Simulation summary

compound & space group & functional & result \\
\hline
Ce4Co2Sn5 & C2/m & r2SCAN & occupation n_5d per Ce atom 2.2; occupied Ce 5d band center relative to the Fermi level -2.08 eV; occupation n_4f per Ce atom 1.1; occupied Ce 4f band center relative to the Fermi level -0.41 eV; occupation n_3d per Co atom 7.8; occupied Co 3d band center relative to the Fermi level -1.86 eV \\
monoclinic C6H8CoO4 & #13 & r2SCAN+rVV10 & density-of-states mass of conduction electrons 24 m_0; effective DOS Nc (T = 300 K) 2.9e+21 per cm³; CB1–CB2 separation within the CBM spin channel 0.00 eV; density-of-states mass md* for holes 34 m_0; effective valence band density of states (300 K) 5.1e+21 per cm³; separation of the two highest valence bands in the VBM spin channel 0.00 eV \\
monoclinic RbHC4O4Cl6 & #15 & r2SCAN+rVV10 & elastic constant C46 0.0 GPa \\
Y2ScCu4Ge2Si2 & Immm & r2SCAN & unsigned quadrupole coupling constant (QCC) of Ge 45.0 MHz; highest Ge NQR frequency 7.34 MHz; silicon electric field gradient (Vzz) 2.42 ×10²¹ V/m²; ηQ(Si) 0.43 \\